First-principles data

| Formula | Symmetry | Case | Functional | Remark | Result |
|---|---|---|---|---|---|
| SrMg2InSn | I4mm | (100) surface, 7.0 Å film | DFT-PBEsol | - | electronic density of states near the Fermi level (within about 0.2 eV) 0.483 states/eV per atom |
| Nb<sub>3</sub>Ag<sub>2</sub> | Fmmm, #69 | - | HISS | - | electronic density of states near the Fermi level (within about 0.4 eV) 0.491 states/eV per atom |
| HfZr<sub>2</sub>TiN<sub>2</sub> | Amm2, #38 | - | DFT-PBEsol | - | electronic density of states near the Fermi level (within about 0.4 eV) 0.520 states/eV per atom |
| Ti2Ir3Sn2 | R3m | - | DFT-PBEsol | - | enthalpy of formation -0.59 eV per atom |
| Nb2In | I4/mmm | neutral Nb vacancy, 27-atom cell | DFT-HSE06 | - | electronic density of states near the Fermi level (within about 0.4 eV) 0.593 states/eV per atom |
| Zr<sub>4</sub>InC<sub>2</sub>Se | P-6m2, #187 | neutral carbon vacancy (V<sub>C</sub>), 32-atom cell | r2SCAN+SOC | - | electronic density of states near the Fermi level (within about 0.4 eV) 0.356 states/eV per atom |
| Y<sub>3</sub>ZnAl<sub>2</sub> | P4/mmm, #123 | silicon at the aluminum position (Si<sub>Al</sub>), 1 in 8 | DFT-r2SCAN | - | substitutional energy -0.12 eV |
| ZrSn<sub>3</sub>Se<sub>8</sub> | P2/m, #10 | isolated sheet, 2 layers | r2SCAN+D3(BJ) | - | cleavage energy 0.32 J/m^2 |
| AlB2-type CrB<sub>2</sub> | - | - | BLYP | - | magnetization M 0.31 μB per atom |
| Co<sub>2</sub>Al<sub>5</sub> | P6<sub>3</sub>/mmc, #194 | lead at the aluminum position (Pb<sub>Al</sub>) (next to 6 Al and 6 Co), 1 in 20 | DFT-PBEsol | - | substitutional energy 3.30 eV |
| Hf<sub>3</sub>Pd<sub>4</sub>Ge<sub>2</sub>Si<sub>2</sub> | C2/m, #12 | neutral oxygen interstitial defect (O<sub>i</sub>), 33-atom cell, from the pure elements | DFT-r2SCAN | doubtful | E<sub>form</sub> -2.24 eV |
| HfZrS<sub>2</sub>Te<sub>2</sub> | - | niobium at the hafnium position (Nb<sub>Hf</sub>) in a sheet, 1 in 6 | PET-OMat-S (machine-learned potential) | - | substitutional energy 1.61 eV |